Simulation summary

* gas-phase dissociation SiCl2(OMe2) → SiCl2 + Me2O: r²SCAN-D4//ωB97X-D3(BJ) (remark: not checked against measurements) BDE(0 K) 0.67 eV
* unsupported 4-cation-layer ZrO<sub>2</sub> (110) slab cleaved from the tetragonal P42/nmc phase, 2 O removed from each face of the 26 Å² slab cell with 2 F added for each one, indexed using cell edges of 3.6, 3.6 and 5.2 Å: r²SCAN+rVV10 (remark: not checked against measurements; the film left that phase as it relaxed, and what it became depends on the search) Δd_1,2/d<sub>bulk</sub> (cation layers counted from the surface, average of both surfaces) 11.5 %, Δd_2,3/d<sub>bulk</sub> (cation layers counted from the surface, average of both surfaces) -7.6 %
* As on Ga's site near the interface of Al2O3 on As-terminated In0.5Ga0.5As(001), 8.4 Å into the In0.5Ga0.5As from interface 2, the lower As-terminated (001) face of In0.5Ga0.5As against Al2O3, at a site bonded to 4 As: TASK (remark: one site in one model; the same calculation in HSE06 missed its lab check) E<sub>t</sub> − E<sub>v</sub> (+2/+1), In<sub>0.5</sub>Ga<sub>0.5</sub>As 0.12 eV, E<sub>t</sub> − E<sub>v</sub> (+1/0), In<sub>0.5</sub>Ga<sub>0.5</sub>As 0.44 eV
* bare C54-phase TiSi<sub>2</sub>(001), reaction HfCl4 → HfCl3* + Cl* at a full inhibitor layer of 3-hexyne (bound by hexyne → C6H9* + H*; 2.6 per nm²), cell footprint 1.57 nm²: r²SCAN+rVV10 (remark: not checked against measurements; other bonds change too; the slab has a lower form) reaction energy to the adsorbed products, relative to the separated reactants 0.61 eV
* Ta substituting for one Mo atom at a depth of 4.6 Å in Mo(100): r²SCAN+rVV10 on rescaled rev-vdW-DF2 geometries (remark: the same calculation in rev-vdW-DF2 missed its lab check on pure metals) substitution energy of Ta for Mo relative to bulk Ta and bulk Mo -0.35 eV
* Cl-covered GaAs(110) at a coverage of 8.9 Cl atoms/nm², starting from the clean surface, reaction Cl(g) → Cl(surface), simulation cell with a 1.35 nm² cross-section parallel to the surface: HSE06//r²SCAN+rVV10 (remark: r2SCAN+rVV10 missed its lab check on metals; a rebuilt layer, which a real surface needn't reach) integral reaction energy at this coverage, averaged from zero coverage -2.89 eV
* [Co(H<sub>2</sub>O)<sub>6</sub>]²⁺ + C<sub>2</sub>H<sub>6</sub>O<sub>7</sub>P<sub>2</sub>²⁻ = [Co(C<sub>2</sub>H<sub>6</sub>O<sub>7</sub>P<sub>2</sub>)(H<sub>2</sub>O)<sub>4</sub>] + 2 H<sub>2</sub>O (aqueous), ligand, in any protonation state: 1-hydroxyethane-1,1-diphosphonate: LC-ωPBE-D3(BJ)/SMD//B3LYP-D4 with no outer waters (remark: the same calculation in ωB97M-V/SMD missed its lab check; the method's mean absolute error on like measurements is 8.8 log units) log₁₀ K<sub>bind</sub> (25 °C) 14.7
* TiO<sub>2</sub> (anatase, 16 f.u.) with La on 1 of the Ti sites and 1 H in interstitial positions, lowest-energy config. found, stress = 0, SG Pm, ideal anatase axes a ≤ b: DFT-LDA (remark: not checked against measurements) lattice parameter along the a axis 3.734 Å, lattice parameter b 3.756 Å, c-axis length 9.906 Å, unit-cell volume per formula unit (V/Z) 34.73 Å3, maximum deviation from 90° of the angles between lattice vectors 0.6 degrees